Simulation summary

When a lithium-on-copper substitution in chalcopyrite copper gallium ditelluride (1 of 8 replaced) is calculated with DFT-PBEsol, the substitution energy E_sub is -1.30 eV.
When Co3RhAs4P4 (P1) is calculated with r2SCAN0, the computed E_gap is 1.45 eV.
We ran TM on the (100) surface of Ga5P2As2Sb (C2) (17.9 Å film) and found that its electron affinity χ is 3.69 eV.
We ran r2SCAN+D3(BJ) on the (11-20) surface of SrPtO3 (R-3) (8.3 Å film) and found that its specific surface energy is 1.23 J m-2.
We ran DFT-HSE06 on wurtzite manganese monotelluride (remark: not the ground state) and found that its largest single-site spin moment (m_max) is 4.535 μ_B. Measurements on MnTe (NiAs type, P63/mmc) find an ordered moment of 5 μB (for Mn).
When MnPd3PtZn3 (Pmmm) is calculated with DFT (LDA) (remark: doubtful: it includes the strain energy of another functional's geometry), the E_mix (ref. MnPd4Zn3 and MnPt4Zn3, both Pmmm) is -14.12 meV atom⁻¹.
When the (100) BaPt2Ga2 surface (P4/nmm) (slab thickness = 4.4 Å) is calculated with DFT-r2SCAN (remark: doubtful), the workfunction is 3.12 eV.
When ordered Mg0.5Cd0.25Zn0.25Te (Cm) is calculated with DFT (LDA) (remark: doubtful: it includes the strain energy of another functional's geometry), the E_f is -0.59 eV/atom.